Calculated properties

ordered InTe₀.₅Se₀.₂₅S₀.₂₅ [Pm] by PBE+D3(BJ) -> volume per atom 31.0 Å^3/atom
ordered Cd₀.₂₅Zn₀.₇₅S₀.₇₅Te₀.₂₅ [Pmm2] by PET-OMat-S (machine-learned potential) -> volume per atom 23.8 Å^3/atom